amorphous InGaZnO$_4$ with a low mass density of 4.75 g cm⁻³, O atom (bonded to 2 Ga and 1 Zn; 3.00 Å from the defect) at an O vacancy holding two H (charge +2; as one H on metal and a hydroxyl; the missing O was bonded to 1 In, 1 Ga and 1 Zn; nearest metals Ga at 1.8 Å, In at 2.1 Å, Zn at 2.6 Å, Ga at 3.1 Å and Zn at 3.8 Å) by LAK on r²SCAN geometries (remark: such values missed their lab check; a learned potential made the glass) -> nuclear quadrupole coupling constant C_Q of ¹⁷O 5.13 MHz
clean NiSi(010) (Pnma setting, b the shortest axis), O atom (in CO; bonded to C) of reacted Mo(CO)6 (split into C5MoO5 (on Ni and Si) and CO (on Ni)), adsorbate coverage of 0.89 per nm² by r²SCAN on r²SCAN+rVV10 geometries (remark: the thin slab distorts; the surface is metastable, as it has a lower form; other products may be lower) -> ground-state q$_{Bader}$(O) -1.13 e, Q$_{Bader}$ of O (final state, incl. core-hole charge) -0.70 e, ΔN$_{Bader}$ of the adsorbate (core-hole state minus ground state, overestimates charge transfer) 0.97
monoclinic HfO$_2$(001) sandwiched between TaC(001) electrodes, mean line of the regular C atoms inside the electrode in a stack by PBEsol ΔSCF on r²SCAN geometries (remark: one small model of the interface) -> carbon 1s photoelectron binding energy E$_b$ below the Fermi level, calibrated to one experimental reference line 283.34 eV
dissociative ionization of gaseous MoOCl(NH$_2$) by electron impact to give MoOCl + NH$_2$⁺ + 2 e⁻ by r²SCAN-D4//ωB97X-D3(BJ) (remark: not checked against measurements; a ground state's spin is unsure) -> thermochemical threshold at 0 K 14.70 eV
alpha-quartz SiO$_2$ in P3$_2$21, trigonal, Ir dopant on a Si site, charge +2, spin 1/2, about C2 symmetry, nucleus: O with 2 Si at 1.59 to 1.64 Å, 3.47 Å from the atom with the most spin, mean of 2 alike by DD-PBE0 on HSE06 geometries -> ¹⁷O hyperfine coupling (A$_{xx}$ + A$_{yy}$ + A$_{zz}$)/3 -0.55 MHz, ¹⁷O dipolar hyperfine coupling T (A∥ = a$_{iso}$ + 2T) -0.69 MHz, oxygen-17 quadrupole coupling constant (QCC) -5.35 MHz, ∫(ρ↑ − ρ↓) dV over the atom's Voronoi cell 0.002 electrons
CHCHCHC(a) → CHCHC(a) + CH(a) on the iridium (111) surface by r²SCAN+rVV10//rev-vdW-DF2 (remark: the same calculation in rev-vdW-DF2 missed its lab check) -> transition-state energy relative to the adsorbed reactant 0.92 eV
O vacancy near the amorphous Al$_2$O$_3$/amorphous InGa$_3$Zn$_2$O$_8$ interface, 4.9 Å into the amorphous InGa3Zn2O8 from interface 1, total charge 0, reaction: the O vacancy + H2 → 2 H on its cations by DFT-r2SCAN (remark: one path at one site in one model; only H's modes are counted; not checked against measurements) -> ΔE$_{ZPE}$‡ (forward, H) -0.107 eV, ZPE correction to E$_a$,fwd with D in place of H -0.076 eV, ΔZPE‡_rev (H) -0.082 eV, ZPE(transition state) − ZPE(final state) for deuterium -0.058 eV, zero-point energy contribution to ΔE of reaction, with hydrogen -0.025 eV, change in reaction energy due to zero-point energy, deuterated -0.018 eV
adlayer of CuCp on Al-terminated θ-CuAl2(001), slab cell with a surface area of 1.83 nm² by RPBE//rev-vdW-DF2 (remark: not checked against measurements; the surface itself rearranges) -> average formation energy per adsorbate with respect to solid Cu, CH$_4$ gas and H$_2$ gas, 3.8 adsorbates/nm² 6.99 eV, average formation energy per adsorbate with respect to solid Cu, CH$_4$ gas and H$_2$ gas, 4.4 adsorbates/nm² 7.13 eV, average formation energy per adsorbate with respect to solid Cu, CH$_4$ gas and H$_2$ gas, 4.9 adsorbates/nm² 7.39 eV, average formation energy per adsorbate with respect to solid Cu, CH$_4$ gas and H$_2$ gas, 5.5 adsorbates/nm² 7.58 eV
gaseous fluorodimethylaluminium (AlMe2F), C atom (bonded to 3 H and Al; one of 2 alike), in the isolated-molecule limit by RPBE ΔSCF on r²SCAN+rVV10 geometries (remark: its lab check passed, but lacked some of these elements) -> C 1s photoelectron peak position on a vacuum-referenced binding-energy scale calibrated with one experimental line 289.92 eV, shift in C 1s core ionisation energy relative to carbon attached to 4 H in CH$_4$ gas -0.92 eV
monoclinic (P21/c) ZrO2 with Gd on 6.25% of the cation sites, Ga on 6.25% of the cation sites and compensating vacancies on 3.12% of the O sites, stress-free, one quasi-random Zr28Gd2Ga2O62 cell by r²SCAN+rVV10 -> mean static dielectric constant at fixed strain 20.3, smallest principal component of the clamped static dielectric tensor 17.3, intermediate principal value of the clamped static dielectric tensor 21.1, maximum principal value of the clamped static dielectric tensor (constant strain) 22.5
Ga$_2$O$_3$ with an amorphous structure, Ga atom (neighbours O at 1.85, 1.85, 1.86 and 1.89 Å; nearest metal Ga at 3.02 Å; 4.64 Å from the defect) at an O vacancy holding one H (charge 0; as H on metal; the missing O was bonded to 3 Ga; nearest metals Ga at 1.8 Å, Ga at 2.0 Å, Ga at 2.1 Å, Ga at 3.2 Å and Ga at 3.4 Å) by DFT-r2SCAN (remark: a learned potential made the glass; this form is never the stable one in HSE06) -> N$_s$↑ − N$_s$↓ in the atom's PAW sphere 0.003 electrons, p-orbital spin population in the atom's PAW sphere 0.003 electrons, on-site d spin population (PAW sphere) 0.001 electrons
amorphous oxide with a metal composition of In:Ga:Zn = 10:1:1, In atom (neighbours O at 2.08, 2.19, 2.23, 2.27 and 2.34 Å; H at 1.84 Å; nearest metal In at 3.25 Å; 1.84 Å from the defect) at interstitial H (charge -1; as H on metal; nearest metals In at 1.8 Å, In at 2.1 Å, In at 2.8 Å, In at 2.8 Å and In at 2.8 Å) by DFT-r2SCAN (remark: such values missed their lab check, which had only other elements; a learned potential made the glass; usually not the lowest form at this charge) -> ¹¹⁵In quadrupolar coupling constant C_Q -279 MHz, quadrupolar asymmetry parameter η$_Q$ 0.46
bromine–palladium neutral-atom pair in isolation, collision treated classically, repulsive wall only, lowest state found, as a function of relative translational energy by scalar-relativistic LDA (remark: not checked against measurements) -> transport cross-section σ$_{tr}$ at E = 100 eV 4.47 Å², transport cross-section σ$_{tr}$ at E = 300 eV 2.94 Å², transport cross-section σ$_{tr}$ at E = 1000 eV 1.64 Å², transport cross-section σ$_{tr}$ at E = 3000 eV 0.860 Å²
SiH$_3$CH$_3$ surface species on a Mo$_3$Si(110) slab with silicon termination by detailed balance with unit sticking on RPBE//rev-vdW-DF2 (remark: the same calculation in rev-vdW-DF2 missed its lab check on binding energies) -> log10 of the rate constant for desorption in s⁻¹ at 200 °C 9.2, log10 of the rate constant for desorption in s⁻¹ at 300 °C 10.5, log10 of the rate constant for desorption in s⁻¹ at 400 °C 11.4
clean Al(111), reacted GaMe3 (split into C2H6Ga (on Al) and CH3 (on Al)), adsorbate coverage of 0.91 per nm² by r²SCAN on r²SCAN+rVV10 geometries (remark: other products may be lower) -> work function after adsorption 4.15 eV
clean W(110), tricarbonyl(cycloheptatriene)molybdenum adsorbed on a full inhibitor layer of 3-hexyne (bound by hexyne → C6H9* + ½ H2; 3.4 per nm²), less one molecule per cell,, 1.48 nm² surface unit cell, gas-phase pressure of 10 Pa by transition-state theory on optB88-vdW//r²SCAN+rVV10 (remark: not checked against measurements; it binds more strongly between the inhibitors; with estimated vibrations) -> log10 θ$_{eq}$ of the intact molecule at 250 °C, neglecting reactions -7.6
adsorbate-free Si(001)-(2×1), reaction PH3(g) → PH2* + H* (dissociative adsorption; PH2 goes to the Si atom and H to the C atom) at the two atoms of one dimer (bare Si and bare C), in-plane supercell area 2.36 nm² by transition-state theory on HSE06-D3(BJ)//r²SCAN+rVV10 (remark: r2SCAN+rVV10 missed its lab check on barriers; the adsorbed state is at another site) -> log10 of the rate coefficient in s⁻¹ for crossing the barrier out of the adsorbed state at 400 °C 5.5, log10 of the rate coefficient in s⁻¹ for crossing the barrier out of the adsorbed state at 600 °C 7.1, log10 of the rate coefficient in s⁻¹ for crossing the barrier out of the adsorbed state at 800 °C 8.2, log10 of the rate coefficient in s⁻¹ for crossing the barrier out of the adsorbed state at 1000 °C 8.9
wurtzite AlN, Ca dopant on an Al site, net magnetization 2 μB (q = +1), 1 μB (q = 0) by DFT-HSE06 (remark: such values missed their lab check) -> Franck–Condon energy E$_{FC}$ in final charge state +1, from the ground-state geometry of initial charge state 0 0.65 eV, Huang–Rhys factor in charge state +1, starting from the geometry of charge state 0 11, effective phonon energy at charge +1, +1/0 configuration coordinate 47 meV, Franck–Condon energy E$_{FC}$ in final charge state 0, from the ground-state geometry of initial charge state +1 0.69 eV, Huang–Rhys factor in charge state 0, starting from the geometry of charge state +1 12, effective phonon energy at charge 0, +1/0 configuration coordinate 50 meV
wurtzite-type AlN(0001) capacitor with Ti-terminated TiN(111) electrodes at zero bias, 16-cation-layer monodomain film, abrupt interfaces, NaCl-type TiN strained to match by LDA on r²SCAN+rVV10 geometries (remark: the same calculation in r2SCAN+rVV10 missed its lab check; sensitive to spin; includes any change in the interface's bonding) -> electron barrier with polarization pointing away from the electrode minus that with it pointing toward the electrode -0.26 eV
the C49 ZrSi2(001) / 7 atomic planes of N-terminated rock-salt TiN(111) / C49 ZrSi2(001) junction, listed from the bottom up, matched at 4:15:4 surface cells, strained by up to 3.8%, each crystal's close-packed rows turned from the last one's by 5° then 5° by PBEsol + Landauer transport (remark: the same calculation in r2SCAN missed its lab check on sharp joins of pure metals; an idealized interface; may not be converged; a lower structure may exist) -> RA 7.98 fΩ m², ⟨R⟩, average electron reflection probability 75.6 %, areal Landauer conductance 0.09484 ×10¹⁵ S/m²
Ni(C$_2$H$_5$O$_7$P$_2$)(H$_2$O)$_4$⁻ (aq), octahedral, triplet, ligand bound by 2 phosphoryl O, protonated at alcohol O and phosphoryl O; ligand, in any protonation state: 1-hydroxyethane-1,1-diphosphonate by B3LYP-D4/C-PCM with no outer waters -> O–H bond length of the H with the most positive partial charge 0.971 Å, ZPE 514.8 kJ/mol, nickel coordination number (CN) 6
wurtzite GaN with Mg on 16.7% of the cation sites and Ta on 8.33% of the cation sites, stress-free, one quasi-random Ga36Mg8Ta4N48 cell, single domain by DFT (LDA) (remark: not checked against measurements) -> elastic stiffness constant C$_{11}$ 309 GPa, elastic stiffness constant C$_{12}$ 131 GPa, elastic stiffness constant C$_{13}$ 106 GPa, elastic stiffness constant C$_{33}$ 312 GPa, elastic stiffness constant C$_{44}$ 80 GPa
bond cleavage in CH$_3$C* yielding CH$_2$C* + H* on ε-TaN(10-11) terminated by N atoms by harmonic transition-state theory on RPBE//rev-vdW-DF2 (remark: the barrier may be too low, as DFT didn't follow the whole path; the saddle is mainly another motion than the bond's breaking) -> log₁₀ of the forward rate constant k$_f$ (s⁻¹) at 200 °C 3.5, log₁₀ of the forward rate constant k$_f$ (s⁻¹) at 300 °C 5.0, log₁₀ of the forward rate constant k$_f$ (s⁻¹) at 400 °C 6.2, log10(k$_{rev}$/s⁻¹) at 300 °C, per site at unit coverages 2.6
non-crystalline HfO$_2$ with 6.7 surface OH groups per square nanometer, reaction O-H* + MoO2Cl2 → O-MoO2Cl* + HCl, 1.19 nm² surface unit cell, gas-phase pressure of 10 Pa by transition-state theory on optB88-vdW//r²SCAN+rVV10 (remark: r2SCAN+rVV10 missed its lab check on sticking probabilities; a lower path may exist; one patch of a glass that a learned potential made; with estimated vibrations) -> Arrhenius activation energy at 250 °C, relative to the adsorbed state 0.66 eV, log10 k$_{fwd}$ (k$_{fwd}$ in s⁻¹, adsorbed reactant) at 250 °C 7.0, log10 k$_r$ (reverse reaction, k$_r$ in s⁻¹) at 250 °C 11.8, log10 of the reaction probability at 250 °C 0.0